DFT results

Sc3TaN4 (space group P63/mmc), spin-orbit: if heavy
functional: the Boltzmann equation for a metal (on r2SCAN's electron-phonon coupling, with PBEsol's spin-orbit correction)
phonon-limited resistivity at 300 K: 27.53 μΩ cm
phonon-limited resistivity at 300 K along the best direction in r2SCAN, with any correction for spin-orbit coupling: 25.81 μΩ cm
ratio of the highest to the lowest resistivity by direction in r2SCAN, with any correction for spin-orbit coupling: 1.23
mean free path of electrons at 300 K in r2SCAN, with any correction for spin-orbit coupling: 27.4 nm
Drude lifetime of the electrons at 300 K in r2SCAN, with any correction for spin-orbit coupling: 54.4 fs
resistivity at 300 K of a square wire 8 nm wide in r2SCAN, with any correction for spin-orbit coupling: 90.5 μΩ cm

LiSn<sub>2</sub>Te<sub>3</sub> (space group P-3m1), spin-orbit: if heavy
functional: the Boltzmann equation for a metal (on r2SCAN's electron-phonon coupling, with PBEsol's spin-orbit correction)
phonon-limited resistivity at 300 K: 99.86 μΩ cm
phonon-limited resistivity at 300 K along the best direction in r2SCAN, with any correction for spin-orbit coupling: 96.62 μΩ cm
ratio of the highest to the lowest resistivity by direction in r2SCAN, with any correction for spin-orbit coupling: 1.11
mean free path of electrons at 300 K in r2SCAN, with any correction for spin-orbit coupling: 3.0 nm
Drude lifetime of the electrons at 300 K in r2SCAN, with any correction for spin-orbit coupling: 5.0 fs
resistivity at 300 K of a square wire 8 nm wide in r2SCAN, with any correction for spin-orbit coupling: 126.1 μΩ cm

Ti<sub>3</sub>CN<sub>2</sub> (space group P-3m1), spin-orbit: if heavy
functional: phonons alone in r2SCAN, at 300 K
phonon-limited resistivity at 300 K: 16.62 μΩ cm
mean free path of electrons at 300 K in r2SCAN, with any correction for spin-orbit coupling: 4.9 nm

Hf6ON2 (space group P-31m), spin-orbit: if heavy
functional: the Boltzmann equation for a metal (on r2SCAN's electron-phonon coupling, with PBEsol's spin-orbit correction)
phonon-limited resistivity at 300 K: 45.56 μΩ cm
phonon-limited resistivity at 300 K along the best direction in r2SCAN, with any correction for spin-orbit coupling: 30.38 μΩ cm
ratio of the highest to the lowest resistivity by direction in r2SCAN, with any correction for spin-orbit coupling: 2.00
mean free path of electrons at 300 K in r2SCAN, with any correction for spin-orbit coupling: 4.6 nm
Drude lifetime of the electrons at 300 K in r2SCAN, with any correction for spin-orbit coupling: 10.0 fs
resistivity at 300 K of a square wire 8 nm wide in r2SCAN, with any correction for spin-orbit coupling: 41.1 μΩ cm

Fe13Co3 (space group Pm-3m)
functional: phonons alone in PBEsol, with the spins held in order, at 300 K
phonon-limited resistivity at 300 K: 8.20 μΩ cm
phonon-limited mean free path of electrons at 300 K: 12.5 nm

Sc<sub>3</sub>MgRu<sub>4</sub> (space group Im-3m), spin-orbit: if heavy
functional: phonons alone in r2SCAN, at 300 K
phonon-limited resistivity at 300 K: 18.57 μΩ cm
mean free path of electrons at 300 K: 4.1 nm